First-principles data

DFT (r2SCAN) run on Hf2ZrSn (P4/mmm) finished: energy of formation = -0.30 eV/atom
DFT (r2SCAN) run on Sr5Ca3 (Cmmm) finished: energy of formation = 0.02 eV/atom
DFT (r2SCAN) run on CsKSnO3 (C2/c) finished: energy of formation = -1.78 eV/atom
DFT (r2SCAN) run on Hf2ZrRu (P4/mmm) finished: energy of formation = -0.38 eV/atom
DFT (r2SCAN) run on SrRh2IrGa4 (R-3m) finished: energy of formation = -0.61 eV/atom
DFT (r2SCAN) run on La8MgCo4 (C2/m) finished: energy of formation = 0.04 eV/atom
r2SCAN+U run on LiW6CCl18 (P1) finished: energy of formation = -0.91 eV/atom
DFT (r2SCAN) run on Hg(HF2)2 (Fddd) finished: energy of formation = -1.63 eV/atom
DFT (r2SCAN) run on YMgAg (P-62m) finished: energy of formation = -0.28 eV/atom
r2SCAN+rVV10 run on C20H14N4O4 (P-1) finished: energy of formation = -0.01 eV/atom
r2SCAN+U+rVV10 run on MgMn3Cl8 (R-3m) finished: energy of formation = -1.76 eV/atom
DFT (r2SCAN) run on Ca7Pd4Sn13 (P4/m) finished: energy of formation = -0.64 eV/atom
DFT (r2SCAN) run on LuTaO4 (lutetium orthotantalate) (P2_1/c) finished: energy of formation = -3.50 eV/atom
DFT (r2SCAN) run on Li4AsF (Cmc2_1) finished: energy of formation = -1.55 eV/atom
r2SCAN+U run on K2LiCoF6 (Immm) finished: energy of formation = -2.81 eV/atom
DFT (r2SCAN) run on Ta6W5Ir (Immm) finished: energy of formation = -0.24 eV/atom